First-principles data

Task: estimate the r2SCAN result for Au$_{4}$Cu$_{2}$Li$_{3}$ (C2/m).
Answer: density of states N(E) averaged over approximately E$_{F}$ ± 0.2 eV 0.235 states/eV per atom

Task: estimate the r2SCAN result for Nb$_{2}$RuCo$_{3}$ (R$\bar{3}$m).
Answer: density of states N(E) averaged over approximately E$_{F}$ ± 0.2 eV 1.429 states/eV per atom

Q: What does HSE06 give for La$_{3}$GeN$_{2}$ (I4/mmm)?
A: The density of states N(E) averaged over approximately E$_{F}$ ± 0.2 eV is 0.375 states/eV per atom.

Q: What does MGGAC give for TaCrW$_{2}$C$_{3}$ (R3m) (at 9 GPa)?
A: The density of states N(E) averaged over approximately E$_{F}$ ± 0.2 eV is 0.497 states/eV per atom.

Task: estimate the r2SCAN result for TaNb3As2P2 (C2) (+1.5% biaxial strain in the (001) plane).
Answer: density of states N(E) averaged over approximately E$_{F}$ ± 0.2 eV 0.150 states/eV per atom, energy relative to the unstrained structure 9.116 meV atom⁻¹ and average in-plane stress (tensile positive) 5.869 GPa

Q: What does r²SCAN+rVV10 give for Cr5Cu (P4/mmm)?
A: The density of states N(E) averaged over approximately E$_{F}$ ± 0.2 eV is 0.920 states/eV per atom.

Task: estimate the LDA result for MnFe (R$\bar{3}$m).
Answer: density of states N(E) averaged over approximately E$_{F}$ ± 0.2 eV 1.660 states/eV per atom, average v$_{F}$ 3.125 10⁵ m/s and largest local magnetic moment (spin contribution) 0.000 Bohr magnetons

Q: What does r2SCAN give for MgGa$_{6}$Al (P4/mmm)?
A: The density of states N(E) averaged over approximately E$_{F}$ ± 0.2 eV is 0.350 states/eV per atom.

Q: What does BEEF-vdW give for TaSnSe$_{2}$ (P6$_{3}$/mmc)?
A: The density of states N(E) averaged over approximately E$_{F}$ ± 0.2 eV is 0.416 states/eV per atom.

Q: What does LDA give for TiZnBi (I4/mmm)?
A: The density of states N(E) averaged over approximately E$_{F}$ ± 0.2 eV is 0.692 states/eV per atom.

Task: estimate the SOGGA result for a free-standing 2D crystal of GeSeTe (-1% biaxial strain in its plane).
Answer: density of states N(E) averaged over approximately E$_{F}$ ± 0.2 eV 0.675 states/eV per atom, energy relative to the unstrained structure 2.202 meV atom⁻¹ and mean normal membrane stress (tension positive) -0.508 N/m

Q: What does LDA give for Sc$_{3}$Ga (Pm$\bar{3}$m)?
A: The density of states N(E) averaged over approximately E$_{F}$ ± 0.2 eV is 1.450 states/eV per atom and the average v$_{F}$ is 2.125 10⁵ m/s.

Task: estimate the r2SCAN result for NbCr$_{3}$C$_{2}$N$_{2}$ (C2/m).
Answer: density of states N(E) averaged over approximately E$_{F}$ ± 0.2 eV 0.338 states/eV per atom

Q: What does LDA give for TiMoN (I4$_{1}$md) (+2% uniaxial strain along [110])?
A: The density of states N(E) averaged over approximately E$_{F}$ ± 0.2 eV is 0.741 states/eV per atom.

Q: What does PBEsol give for Co$_{2}$Cu$_{3}$In$_{5}$ (P3m1) (at 8 GPa) (remark: doubtful: the cell isn't fully relaxed)?
A: The density of states N(E) averaged over approximately E$_{F}$ ± 0.2 eV is 0.595 states/eV per atom, the spin polarization near E$_{F}$ is -14.29 % and the largest local magnetic moment (spin contribution) is 0.917 Bohr magnetons.

Q: What does PBEsol give for LaZrC$_{2}$ (R$\bar{3}$m)?
A: The density of states N(E) averaged over approximately E$_{F}$ ± 0.2 eV is 0.652 states/eV per atom and the average v$_{F}$ is 4.058 10⁵ m/s.